Simulation summary

KSrZrBiO6 (No. 216) by DFT-PBE => unit-cell parameter a 8.382 Å, D_calc 5.898 g/cm3, average nearest-neighbor distance 2.262 Å
MgAuBi (No. 129) by WC => calculated VBM–CBM gap 0.0 eV
In2S3 (R-3c), +0.8% biaxial strain in the (0001) plane by MACE-MPA-0 (machine-learned potential) => lowest Γ-point phonon frequency excluding acoustic modes (imaginary reported as negative) 57.71 cm-1
Cu2InAlTe4 (I-4) by DFT (LDA) => E_f -0.3 eV/atom